At the SevenNet-l3i5 (machine-learned potential) level, CaSnSe2 [R-3m] (+1.5% biaxial strain in the (11-20) plane) shows a volume of 28.5 Å³/atom. According to DFT (PBEsol), WSn3O8 [Pmmm] has a volume of 12.2 Å³/atom. At the CHGNet 0.3.0 (machine-learned potential) level, CdZnO2 [P-4m2] (-1.5% uniaxial strain along [100]) shows an energy relative to the unstrained cell of 0.701 meV/atom and a uniaxial stress, positive in tension of -1.010 GPa. According to LAK, ordered In0.5Al0.5ScO3 [R3] (biaxially strained by +1.5% in the (0001) plane) has a mean electron mass of 0.52 m_e.